Computed values

When MoSr₄O₆ (C2/c) is calculated with r²SCAN+U, the band gap pressure coefficient is -8.1 meV/GPa, the theoretical V(dE_g/dV) is 0.81 eV, the theoretical volume deformation potential of the minimum direct band gap is 0.70 eV, the logarithmic derivative of the magnetic moment with respect to volume is 0.12 and the bulk modulus of elasticity is 101 GPa.

We ran r²SCAN+rVV10 shifted to the HSE06 gap on KSe₃ (C2) and found that its refractive index at 589 nm nearly parallel to a* is 2.33, its refractive index at 589 nm for light polarized along b is 3.40 and its refractive index (589 nm, 10° from c) is 4.36.

We ran r²SCAN+rVV10 on OsOF5 (Pna21) and found that its d_NN(Os–O) is 1.66 Å and its d_NN(Os–F) is 1.85 Å.

We ran r²SCAN+U on Fe₂MgBa₂B₂P₄O₁₈ (P1̄) and found that its largest sphere-integrated spin magnetisation is 3.39 μB.